Simulation summary

Pd5Ti3 (P4/mmm, tetragonal), (001) in-plane biaxial strain of -1.5% by GGA-PBEsol -> DOS within ~0.2 eV of EF 0.736 states/eV per atom, E_strain 5.876 meV/atom, average in-plane normal stress (+ tensile, − compressive) -3.995 GPa
Co3Ta8C (P422, tetragonal) by OFR2 -> calculated bandgap energy 0.00 eV
InS (Pnnm, orthorhombic), (001) in-plane biaxial strain of -0.8% by TASK (remark: doubtful: the result may owe much to the strain of another method's geometry) -> calculated bandgap energy 2.38 eV; vs measured: unstrained InS (orthorhombic, Pnnm): band gap 1.9 eV
cubic MoBaO3, uniaxial strain ∥ [001]: +0.5% by PET-OMat-S (machine-learned potential) (remark: without LO-TO splitting) -> top zone-centre optical mode 474 cm⁻¹
NaRh3B (P6/mmm) by GGA-PBEsol -> V/N 13.7 A^3/atom
NiLaSc2 (P4mm, tetragonal) by PET-OMat-S (machine-learned potential) -> Hill shear modulus 13.58 GPa, VRH-averaged elastic modulus E 37.46 GPa, elastic tensor component C11 82.28 GPa, elastic tensor component C12 33.79 GPa, elastic tensor component C13 44.80 GPa, elastic tensor component C33 56.61 GPa
AgRh (P-3m1, trigonal), lattice fixed to that of RhPd by GGA-PBEsol -> (ρλ)_ab 6.688 10⁻¹⁶ Ω m², bulk resistivity × MFP, c direction 11.09 10⁻¹⁶ Ω m²
Zn2SiGeSe6 (R3) by r2SCAN+D3(BJ) -> calculated direct band gap 0.725 eV